{"formula": "Cu₁₈Sc₁₇MoO₃₆", "sg": "P-3m1, no. 164", "xc": "r²SCANh", "remark": "the magnetic order is undecided", "net magnetization [μB per atom]": 0.04}
{"formula": "La₂O₂Se (lanthanum oxyselenide)", "sg": "P-3m1, no. 164", "xc": "DFT-HSE06", "heat of formation [eV/atom]": -3.27}
{"formula": "CdGa₄As₄S (01-120) surface", "sg": "R3m, no. 160", "xc": "band alignment in G0W0 (on r²SCAN's bands)", "G0W0 ionization potential [eV]": 5.84, "depth of the G0W0 quasiparticle conduction band edge below the vacuum level [eV]": 4.64, "G₀W₀ band-edge margin for HER at pH 7 [eV]": -0.62, "O₂/H₂O redox energy at pH 7 relative to the G0W0 quasiparticle VBM [eV]": 0.59, "limiting overpotential available for splitting neutral water at the most stable facet from one-shot GW [eV]": -0.62}
{"formula": "chalcopyrite cadmium germanium phosphide", "sg": "I-42d, no. 122", "case": "non-spin-polarized", "observed": "CdGeP2 (I-42d): formation enthalpy -97.2 kJ/mol", "xc": "r²SCANh", "heat of formation [eV/atom]": -0.18}
{"formula": "TcPt₈", "sg": "I4/mmm, no. 139", "xc": "DFT-r2SCAN", "heat of formation [eV/atom]": -0.08}
{"formula": "AlCr₄Se₈", "sg": "F-43m, no. 216", "xc": "DFT-r2SCAN", "atomic volume [Å^3/atom]": 21.7}
{"formula": "LuRu (111) surface", "sg": "Pm-3m, no. 221", "xc": "DFT-r2SCAN", "vacuum work function [eV]": 3.72}
{"formula": "half-Heusler ScPdBi", "sg": "F-43m, no. 216", "case": "face: (1 0 0)", "xc": "r²SCAN+rVV10", "E_surf of the energetically most favourable (100) termination [J m-2]": 1.01, "electron work function ϕ of the (100) facet in its energetically favoured termination [eV]": 3.58}